Simulation summary

When diffusion of the pair of substitutional P and a vacancy on Si sites along the (011) twin boundary in MnP-type NiSi is calculated with DFT-PBEsol (remark: not checked against measurements), the E_seg relative to the same defect in bulk NiSi (negative = bound) is -0.31 eV.